Simulation summary

compound; space group; case; theory; result
orthorhombic TiCo5; Cmmm; -; PBEsol+SOC; net magnetic moment μ 0.9 μ_B/atom
hexagonal Ti4Al3; P6/mmm; strained +1.5% in shear between [1-100] and [0001]; HISS; frequency of the lowest Γ-point optical mode (negative values denote imaginary frequencies) 155.6 1/cm
cubic Na2PdH6; Fm-3m; -; optB88-vdW; formation energy -0.2 eV per atom
β-tin; -; +1% uniaxial strain parallel to [001]; r2SCAN-L; "near-Fermi-level density of states (DOS, window half-width ≈ 0.2 eV) 0.485 states/eV per atom; Fermi-surface average of vF 12.07 10⁵ m/s; E(ε) − E(0) 0.466 meV/atom; longitudinal stress in uniaxial tension (+) or compression (−) 0.540 GPa"
monoclinic KHCl2; C2/c; -; DFT-r2SCAN; mean atomic volume 27 Å³/atom
tetragonal BaCu2As2; P4/nmm; lattice fixed to that of BaCu2Sb2; DFT-PBEsol; frequency of the lowest Γ-point optical mode (negative values denote imaginary frequencies) 20.02 1/cm
orthorhombic Ca2SnSe4; Pbam; -; DFT-HSE06; mean atomic volume 26 Å³/atom
trigonal HfZr3In2; P-3m1; -; DFT (LDA); near-Fermi-level density of states (DOS, window half-width ≈ 0.2 eV) 1.034 states/eV per atom